DFT results

DFT (r2SCAN) gives Na4Ag2SbP (Amm2) a NN Ag–P separation of 2.44 Å, a NN Ag–Sb separation of 2.70 Å, a dNN(Na–Na) of 3.07 Å and a NN Na–P separation of 3.07 Å.

r2SCAN+rVV10 gives C14H12Ag2N8S2 (Aea2) a NN C–H separation of 1.08 Å, a NN C–N separation of 1.17 Å, a NN C–S separation of 1.65 Å and a NN Ag–N separation of 2.25 Å.

r2SCAN+U gives NaBaCeCl₆ (P3̄1c, #163) a NN Ce–Cl separation of 2.77 Å, a NN Na–Cl separation of 2.80 Å and a NN Ba–Cl separation of 3.09 Å.

DFT (r2SCAN) predicts that Zr₂FeIr (P4/mmm, #123) has a NN Zr–Fe separation of 2.82 Å and a NN Zr–Ir separation of 2.82 Å.